DFT results

Formula	Space group	Method	Mean atomic volume [Å3/atom]
BaCaAg2As2	P-3m1	HSE06	25.0
BaHgIn3	I-4m2	MACE-MPA-0 (machine-learned potential)	30.6